According to HSE06 ΔSCF on r2SCAN+rVV10 geometries, an N atom (in C3H8N; bonded to 2 C, and to Si of the surface) of reacted Zr(NEtMe)4 (split into C9H24N3Zr (on O and Si) and C3H8N (on Si)) on dried amorphous SiO2, with strained, exposed Si and 1.4 free OH per nm² (coverage 0.69 per nm²) (remark: not checked against measurements; one small patch, and a learned potential made the glass; the surface is metastable, as it has a lower form; other products may be lower) has a core-level N 1s binding-energy shift (relative to N bonded to 2 C and Zr in gaseous Zr(NEtMe)4) of 0.62 eV.
According to rev-vdW-DF2, the reaction AlH(CH3)2* → Al(CH3)2* + H* on Al-terminated θ-CuAl2(001) precovered with 21.9 Cu per nm² (1.46 nm² cell) (remark: this method puts whole depositions too far uphill; the surface itself rearranges; the layer rearranges into a lower form than its reference; it may split as it lands; an adsorbed state may be short-lived; the layer has a lower arrangement that the search missed; the layer is metastable; the products may have a lower form, or attract) has a reaction energy (each species adsorbed separately) of 0.88 eV.
According to HSE06 on r2SCAN geometries, aluminum-doped germanium (Fd-3m) with a substitutional dopant concentration of 8.1×10²⁰ cm⁻³ (1.85 at.%) (periodic dopants in the neutral charge state, undoped r2SCAN lattice vectors, spin-orbit effects omitted, bottom of the conduction band taken at L) (remark: this method missed its lab check) has a rise of the absorption edge of 0.625 eV, an optical effective mass of the holes of 0.296 m_e and a unscreened plasma energy of 1.94 eV.
At the HSE06 on r2SCAN geometries level, gallium-doped Si3Ge (P-4m2) with [Ga_Si] = 1.5×10²¹ cm⁻³ (4.17% of that sublattice) (ordered alloy, periodic array of neutral dopants, site beside 2 Si and 2 Ge, at the undoped r2SCAN lattice, site symmetry mm2, no spin-orbit coupling) (remark: not checked against measurements; another form is close in energy, and other methods may prefer it) shows a Fermi level below the valence band edge (undoped host with as many holes in rigid bands) of 0.423 eV and a density of states at the Fermi level (undoped host with as many holes in rigid bands) of 5.9e+21 per eV per cm³.
According to HSE06 on r2SCAN geometries, an In atom (bonded to 5 O at 2.11 to 2.18 Å) in low-density a-InGaZnO4 model with ρ = 5.24 g·cm⁻³ (defect-free, melt-quenched sample 8) (remark: such values missed their lab check, which had only other elements; a learned potential made the glass) has a quadrupole coupling C_Q of ¹¹⁵In of 266 MHz.
According to transition-state theory on HSE06-D3(BJ)//r2SCAN+rVV10, the reaction O-H* + Hf(NMe2)4 → O-Hf(NMe2)3* + HNMe2 (Hf(NMe2)4 = tetrakis(dimethylamido)hafnium) at a full inhibitor layer of 1,3-dimethylimidazol-2-ylidene (bound by IMe + H* → C5H9N2*; 0.8 per nm²) on amorphous HfO2 surface with an OH density of 6.7 nm⁻² (surface cell area 1.19 nm², p = 10 Pa) (remark: not checked against measurements; crowded by its periodic images; one patch of a glass that a learned potential made; with estimated vibrations) has a log10 of the net rate per site in s⁻¹, ignoring competing reactions (150 °C) of 4.1, a log10 of the net rate per site in s⁻¹, ignoring competing reactions (250 °C) of 4.1 and a log10 of the net rate per site in s⁻¹, ignoring competing reactions (350 °C) of 4.0.
According to DD-r2SCAN, B on Si's site next to Zn on Si's site in diamond cubic Si (space group Fd-3m) (in its lowest form at each charge) has a lowest principal value of the elastic dipole (positive if it expands the crystal) (charge -1, Fermi level at the valence band top) of -8.5 eV, a middle principal value of the elastic dipole (positive if it expands the crystal) (charge -1, Fermi level at the valence band top) of -3.4 eV and a highest principal value of the elastic dipole (positive if it expands the crystal) (charge -1, Fermi level at the valence band top) of -3.4 eV.
At the ωB97M-V//ωB97X-D3(BJ) level, the gas-phase dissociation Cu(hfac)⁻ → Cu⁻ + hfac (hfac: hexafluoroacetylacetonato) (remark: not checked against measurements) shows a dissociation energy at 0 K of 4.18 eV.